Sr2SbCl [I41/amd]
functional: HSEsol
net moment: 0.00 μB per atom

NaBiTe2 [R-3m]
functional: HSE06 with spin-orbit coupling
calculated band gap: 0.75 eV

Mn3SnH [Pm-3m]
functional: r2SCAN
energy of formation: -0.10 eV per atom

Cs3Au3As2 [R-3m]
functional: HSE06
calculated band gap: 1.85 eV

BaAuSn [P-62m]
functional: PBE
energy of formation: -0.68 eV per atom

LiScS2 [P-3m1]
functional: r2SCAN
bulk modulus: 56 GPa

CsRbH2 [R-3m]
functional: G0W0 from r2SCAN, before the exciton
calculated band gap by G0W0, before the exciton: 4.90 eV

KH2SCl [Pmma]
functional: G0W0 with the Bethe-Salpeter equation (from r2SCAN)
calculated optical gap by G0W0 and the Bethe-Salpeter equation: 5.72 eV
energy of the lowest direct exciton by G0W0 and the Bethe-Salpeter equation: 5.76 eV
calculated binding energy of the exciton that the optical gap counts: 1.81 eV

Mg(BF4)2 [C2/m]
functional: r2SCAN+rVV10
density: 2.71 g/cm³
energy above competing phases: -45 meV/atom
cohesive energy: 5.27 eV/atom

ScInF6 [Imma]
functional: HSE06
calculated band gap: 8.06 eV

Zr2TiPb [Fm-3m]
functional: PBE
net moment: 0.47 μB per atom

Zr2OSe3 [P21/m]
functional: r2SCAN+rVV10
volume: 20.2 Å³ per atom

NbVO3(OH) [P1]
functional: r2SCAN+rVV10
net moment: 0.00 μB per atom

Sr2V3O9 [P21]
functional: r2SCAN+rVV10
net moment: 0.00 μB per atom

CH5PO [C2/m]
functional: HSE06+D3
energy of formation: -0.31 eV per atom

BaMg2Cu2Sn2 [R-3m]
functional: r2SCAN
net moment: 0.00 μB per atom

NaCrH3 [Pnma]
functional: r2SCAN
net moment: 0.00 μB per atom

RbNaFe2O4 [Pc]
functional: PBE
volume: 15.8 Å³ per atom

YPd2O4 [I41/a]
functional: PBEsol+DMFT at 600 K
magnetic ions' share of the states at the poorer edge of the gap by DMFT, taken as 0 if there is no gap or a wide band sets it: 0.0 %

Au2PS2 [C2/m]
functional: r2SCAN+rVV10
calculated band gap: 0.93 eV

Ac2NiCoO6 [R-3]
functional: r2SCAN+U
energy of formation: -2.53 eV per atom

NaGe3P3 [Pmc21]
functional: r2SCAN
electronic permittivity by r2SCAN: 8.42

Na2CuBe3As3 [Imm2]
functional: r2SCAN+rVV10
energy of formation: -0.31 eV per atom

PdTi2O6 [P-31m]
functional: r2SCAN+rVV10
shear modulus: 40 GPa
Young's modulus: 101 GPa

EuNi5InAs2 [P4/mmm]
functional: PBE
density: 8.47 g/cm³
energy above competing phases: 15 meV/atom
cohesive energy: 4.23 eV/atom
states at Fermi level: 0.85 per eV per atom

LiCdGe [P-6m2]
functional: r2SCAN
volume: 19.3 Å³ per atom

Pr2CoCrO6 [P21/c]
functional: r2SCAN
volume: 11.3 Å³ per atom

Sr3Cu2O4 [Amm2]
functional: HSE06
calculated least direct gap: 3.04 eV

Y2Au3Si [Cm]
functional: r2SCAN
energy of formation: -0.90 eV per atom

IrCd2 [P4/mmm]
functional: r2SCAN
net moment: 0.00 μB per atom

CsTlCu2Se2 [P4mm]
functional: r2SCAN
net moment: 0.00 μB per atom

Ni2P2O7 [C2/m]
functional: r2SCAN
density: 4.21 g/cm³
cohesive energy: 5.25 eV/atom
lab value: density 4.1698 g/cm³ (β, single crystal, 853 K, X-ray density, high-temperature Weissenberg X-ray)